Compound & Symmetry & System & Theory & Result \\
\hline
ordered Ba$_{0.75}$Ca$_{0.25}$S & Pmma & - & LDA & calculated electronic band gap 1.93 eV \\
C$_3$H$_3$BrN$_2$S$_3$ & P2$_1$/m & -1% (001) biaxial strain & r2SCAN+D3(BJ) & reciprocal of the direction-averaged inverse hole effective mass 2.494 m₀ \\
Co$_4$FeNi$_5$ & P4/mmm & - & SevenNet-l3i5 (machine-learned potential) & minimum optical phonon frequency ω$_{min}$ at the Γ point (imaginary modes negative) 98.78 cm^-1 \\
AuBaP$_2$Rh & I-4m2 & - & optB88-vdW & volume per atom 21.6 Å3/atom \\